Formula, Symmetry, System, Theory, Remark, Highest Γ-point phonon frequency [cm^-1]
BaCdPF, P4/nmm, -, r2SCAN, without LO-TO splitting, 296
HfPt7, I4/mmm, -, GFN1-xTB (tight binding), without LO-TO splitting, 137
K2GeBr4, I4/mmm, -, PET-MAD-S 1.6 (machine-learned potential), without LO-TO splitting, 131
Cu7Tl, Fm-3m, -, PBEsol, without LO-TO splitting, 248
IrCo5Pt2, Amm2, -, MACE-MPA-0 (machine-learned potential), without LO-TO splitting, 224
C2H6P10S2, P-1, -, rVV10, without LO-TO splitting, 2289
Al7PBi2Sb4, R3m, -, PET-OMAD-S (machine-learned potential), without LO-TO splitting, 412
potarite (PdHg), P4/mmm, +1.5% shear strain between [100] and [001], PBEsol, without LO-TO splitting, 168
Ti2Cr2N3, I4/mmm, -, PET-OMat-S (machine-learned potential), without LO-TO splitting, 692
Al3NbO7, Pnma, -, MACE-MPA-0 (machine-learned potential), without LO-TO splitting, 1018
Zn2OS, Pmmn, -, CHGNet 0.3.0 (machine-learned potential), without LO-TO splitting, 484
ordered LaMg2.5Zn1.5, C2, -, MACE-MPA-0 (machine-learned potential), without LO-TO splitting, 279
Co2In3, P-3m1, -, r2SCAN, doubtful; without LO-TO splitting, 217
Ag2ZnSiSe2Te2, C2, -, PET-OMAD-S+D3(BJ) (machine-learned potential), without LO-TO splitting, 397
Ti4Ru2CoCu, Amm2, -, PET-OMat-S (machine-learned potential), without LO-TO splitting, 329
HfTa6P4, P-6m2, -, MACE-MPA-0 (machine-learned potential), without LO-TO splitting, 433
Tl3SbBr6, Fm-3m, -, PBEsol, without LO-TO splitting, 171
La4CuAg5, Amm2, -, PBEsol, without LO-TO splitting, 172
TiTa4Re5, P4/mmm, -, PBEsol, without LO-TO splitting, 325
UNi2In, Fm-3m, "+3.6% biaxial strain in the (001) plane, other dimensions held", PBEsol, without LO-TO splitting, 150
UCoSn5, P4/mmm, -, PBEsol, without LO-TO splitting, 178
GeBi2Se2Te2, R-3m, -, LDA, without LO-TO splitting, 167
ordered Sn0.125Si0.875, I-42m, constrained to the GeSi7 lattice, r2SCAN, without LO-TO splitting, 544
Ga5N4P, I-4m2, -, MACE-MPA-0 (machine-learned potential), without LO-TO splitting, 602